With HSE06, we obtain for the (010) surface of In2MnTeO8 (Cmmm) (10.4 Å film) a conduction band minimum below the vacuum level of 6.5 eV.

Calculations on SnIrPtO₆ (Cm) with TASK yield a highest spin moment of any atom of 0.674 Bohr magnetons.

With HSEsol, we obtain for PdGa₃Sn (P2₁/m) a near-Fermi-level density of states (DOS, window half-width ≈ 0.2 eV) of 0.280 states/eV per atom.

With r²SCAN, we obtain for SrHg₂InBi (C2/m) a cell volume per atom of 29 A^3/atom.